{"formula": "MnPbBa₂O₆", "sg": "P3̄m1", "case": "↑↑ spin arrangement", "xc": "LDA+U", "magnetic moment [μB/atom]": 0.30}
{"formula": "Al₂FePd₆", "sg": "Fmmm", "xc": "GGA-PBEsol", "magnetic moment [μB/atom]": 0.41}
{"formula": "MnHgMg₂Te₄", "sg": "P3m1", "xc": "M08-SO", "remark": "not the ground state", "magnetic moment [μB/atom]": 0.62}
{"formula": "fcc elemental iron", "case": "uniaxial strain ∥ [110]: -1%", "xc": "r²SCAN", "magnetic moment [μB/atom]": 2.78, "lab value": "Fe (fcc, Fm-3m): saturation moment per atom 2.5 μB (film, metastable fcc, epitaxial, high-spin, lattice constant 3.65 A)"}
{"formula": "Au₅PtCoFe", "sg": "Pmm2", "xc": "r²SCAN", "magnetic moment [μB/atom]": 0.67}
{"formula": "Heusler Fe₂MnSi", "case": "(001) in-plane biaxial strain of +3%, no out-of-plane cell relaxation", "xc": "HSE06", "magnetic moment [μB/atom]": 2.09, "lab value": "unstrained Fe2MnSi (L2_1, Fm-3m): saturation moment per atom 0.6 μB (5 K, bulk, prepared at 900 C)"}
{"formula": "MoNi7", "sg": "Fm-3m", "xc": "MS-PBEl", "magnetic moment [μB/atom]": 0.26}
{"formula": "C₁₄H₈CuN₆O₂", "sg": "P1̄", "case": "external pressure of 3 GPa", "xc": "HSE06+D3(BJ)", "magnetic moment [μB/atom]": 0.03}